Computed values

Cd2HgSeTe2 [#156], point defect Zn_Hg (next to 4 Te), with 25% zinc
functional: r2SCAN meta-GGA
unit cell dimension a: 4.521 Å
lattice parameter c: 22.12 Å
average distance from the impurity site to the 4 nearest atoms: 2.706 Å
ΔV/V (per-atom volumes): -1.707 %

LiAlSi2O6 [#21]
functional: G0W0+BSE
Eb (lowest direct exciton): 1.222 eV
E_opt (first bright exciton): 7.263 eV
refractive index at 589 nm including excitonic effects: 1.547
experiment: LiAlSi2O6 (spodumene, C2/c): refractive index = 1.66 (at 589 nm)